First-principles data

[r2SCAN] C15 ZrMo2 (Fd-3m, no. 227), r2SCAN structure: resistivity–mean free path product, constant-λ approximation = 12.0 ×10⁻¹⁶ Ω m²
[PBEsol] buckhornite (Pb2BiAuTe2S3), r2SCAN structure, axes a < c < b (remark: without dispersion, so weakly bound layers or chains may lie too far apart): ρλ along the a axis at constant λ = 50.2 ×10⁻¹⁶ Ω m², ρλ along the b axis at constant λ = 63.5 ×10⁻¹⁶ Ω m², ρ₀λ product along c (constant mean free path approximation) = 17000 ×10⁻¹⁶ Ω m², ratio λ/⟨σ⟩ of mean free path to direction-averaged conductivity (constant λ) = 84.0 ×10⁻¹⁶ Ω m²
[r2SCAN] Cu3Au-type TaIr3 (remark: not checked against measurements): resistivity–mean free path product, constant-λ approximation = 13.8 ×10⁻¹⁶ Ω m²
[r2SCAN + SOC] intermetallic Al5Mo (R-3c, no. 167), r2SCAN structure: ρλ along the a axis at constant λ = 22.3 ×10⁻¹⁶ Ω m², ρ₀λ product along c (constant mean free path approximation) = 19.7 ×10⁻¹⁶ Ω m², ratio λ/⟨σ⟩ of mean free path to direction-averaged conductivity (constant λ) = 21.4 ×10⁻¹⁶ Ω m²
[r2SCAN + SOC] Y2Al (Pnma), r2SCAN structure, axes b < a < c: ρλ along the a axis at constant λ = 23.3 ×10⁻¹⁶ Ω m², ρλ along the b axis at constant λ = 32.4 ×10⁻¹⁶ Ω m², ρ₀λ product along c (constant mean free path approximation) = 22.2 ×10⁻¹⁶ Ω m², ratio λ/⟨σ⟩ of mean free path to direction-averaged conductivity (constant λ) = 25.3 ×10⁻¹⁶ Ω m²
[r2SCAN + SOC] intermetallic BaCu (P63/mmc, no. 194), r2SCAN structure (remark: without dispersion, so weakly bound layers or chains may lie too far apart): ρλ along the a axis at constant λ = 32.2 ×10⁻¹⁶ Ω m², ρ₀λ product along c (constant mean free path approximation) = 34.3 ×10⁻¹⁶ Ω m², ratio λ/⟨σ⟩ of mean free path to direction-averaged conductivity (constant λ) = 32.9 ×10⁻¹⁶ Ω m²
[LAK] TaBe12 (I4/mmm), r2SCAN structure: ρλ along the a axis at constant λ = 20.0 ×10⁻¹⁶ Ω m², ρ₀λ product along c (constant mean free path approximation) = 10.8 ×10⁻¹⁶ Ω m², ratio λ/⟨σ⟩ of mean free path to direction-averaged conductivity (constant λ) = 15.6 ×10⁻¹⁶ Ω m²
[LAK] beta-brass (CuZn) (Pm-3m, no. 221), r2SCAN structure: resistivity–mean free path product, constant-λ approximation = 7.18 ×10⁻¹⁶ Ω m²
[HSE06] intermetallic Ni2TaAl (Fm-3m, no. 225) (remark: not checked against measurements; the lattice has imaginary phonons at 295 K in one or more functionals): resistivity–mean free path product, constant-λ approximation = 13.2 ×10⁻¹⁶ Ω m²
[HSE06] Lu2Ir3Si5 (Ibam), r2SCAN structure, axes c < a < b: ρλ along the a axis at constant λ = 34.4 ×10⁻¹⁶ Ω m², ρλ along the b axis at constant λ = 29.2 ×10⁻¹⁶ Ω m², ρ₀λ product along c (constant mean free path approximation) = 24.6 ×10⁻¹⁶ Ω m², ratio λ/⟨σ⟩ of mean free path to direction-averaged conductivity (constant λ) = 28.9 ×10⁻¹⁶ Ω m²
[LAK] intermetallic HfCd (P4/nmm, no. 129), r2SCAN structure: ρλ along the a axis at constant λ = 15.7 ×10⁻¹⁶ Ω m², ρ₀λ product along c (constant mean free path approximation) = 21.0 ×10⁻¹⁶ Ω m², ratio λ/⟨σ⟩ of mean free path to direction-averaged conductivity (constant λ) = 17.1 ×10⁻¹⁶ Ω m²
[PBEsol] ThSi2-type BaGe2 (I41/amd), r2SCAN structure: ρλ along the a axis at constant λ = 30.2 ×10⁻¹⁶ Ω m², ρ₀λ product along c (constant mean free path approximation) = 42.9 ×10⁻¹⁶ Ω m², ratio λ/⟨σ⟩ of mean free path to direction-averaged conductivity (constant λ) = 33.5 ×10⁻¹⁶ Ω m²
[HSE06] rhodium germanide Rh5Ge3 (Pbam, no. 55), r2SCAN structure, axes c < a < b: ρλ along the a axis at constant λ = 18.2 ×10⁻¹⁶ Ω m², ρλ along the b axis at constant λ = 30.0 ×10⁻¹⁶ Ω m², ρ₀λ product along c (constant mean free path approximation) = 17.5 ×10⁻¹⁶ Ω m², ratio λ/⟨σ⟩ of mean free path to direction-averaged conductivity (constant λ) = 20.7 ×10⁻¹⁶ Ω m²
[r2SCAN] intermetallic CuAuSn (I4/mmm, no. 139) (remark: not checked against measurements): ρλ along the a axis at constant λ = 9.39 ×10⁻¹⁶ Ω m², ρ₀λ product along c (constant mean free path approximation) = 15.9 ×10⁻¹⁶ Ω m², direction-averaged ρ₀λ product (constant mean free path approximation) = 10.9 ×10⁻¹⁶ Ω m²
[r2SCAN] intermetallic SrMg2Pd (Cmcm, no. 63), r2SCAN structure, axes a < c < b: ρλ along the a axis at constant λ = 15.1 ×10⁻¹⁶ Ω m², ρλ along the b axis at constant λ = 25.6 ×10⁻¹⁶ Ω m², ρ₀λ product along c (constant mean free path approximation) = 11.7 ×10⁻¹⁶ Ω m², ratio λ/⟨σ⟩ of mean free path to direction-averaged conductivity (constant λ) = 15.7 ×10⁻¹⁶ Ω m²
[r2SCAN + SOC] lanthanum arsenide La4As3 (I-43d, no. 220), r2SCAN structure (remark: without dispersion, so weakly bound layers or chains may lie too far apart): resistivity–mean free path product, constant-λ approximation = 23.1 ×10⁻¹⁶ Ω m²
[HSE06] La2BiO2 (I4/mmm), r2SCAN structure: ρλ along the a axis at constant λ = 19.3 ×10⁻¹⁶ Ω m², ρ₀λ product along c (constant mean free path approximation) = 21000 ×10⁻¹⁶ Ω m², ratio λ/⟨σ⟩ of mean free path to direction-averaged conductivity (constant λ) = 29.0 ×10⁻¹⁶ Ω m²
[PBEsol] intermetallic ZrHg3 (Pm-3m, no. 221), r2SCAN structure (remark: the lattice has imaginary phonons at 295 K in one or more functionals): resistivity–mean free path product, constant-λ approximation = 11.4 ×10⁻¹⁶ Ω m²
[r2SCAN + SOC] antiperovskite Sc3InC (Pm-3m, no. 221), r2SCAN structure (remark: its Fermi surface is small, so slight doping could change this greatly): resistivity–mean free path product, constant-λ approximation = 239 ×10⁻¹⁶ Ω m²
[r2SCAN + SOC] LaOs2Si2 (I4/mmm) (remark: not checked against measurements): ρλ along the a axis at constant λ = 22.3 ×10⁻¹⁶ Ω m², ρ₀λ product along c (constant mean free path approximation) = 10.5 ×10⁻¹⁶ Ω m², direction-averaged ρ₀λ product (constant mean free path approximation) = 16.3 ×10⁻¹⁶ Ω m²
[TASK] Heusler LiAg2In (Fm-3m) (remark: not checked against measurements): resistivity–mean free path product, constant-λ approximation = 9.57 ×10⁻¹⁶ Ω m²
[HSE06] LiMo6S8 (R-3), r2SCAN structure: ρλ along the a axis at constant λ = 36.3 ×10⁻¹⁶ Ω m², ρ₀λ product along c (constant mean free path approximation) = 33.1 ×10⁻¹⁶ Ω m², ratio λ/⟨σ⟩ of mean free path to direction-averaged conductivity (constant λ) = 35.2 ×10⁻¹⁶ Ω m²
[r2SCAN + SOC] lanthanum ruthenium antimonide LaRu4Sb12 (Im-3, no. 204), r2SCAN structure: resistivity–mean free path product, constant-λ approximation = 38.8 ×10⁻¹⁶ Ω m²
[PBEsol] intermetallic SrHg2Sn2 (C2/m, no. 12), r2SCAN structure, axes b < c < a: ratio λ/⟨σ⟩ of mean free path to direction-averaged conductivity (constant λ) = 38.2 ×10⁻¹⁶ Ω m²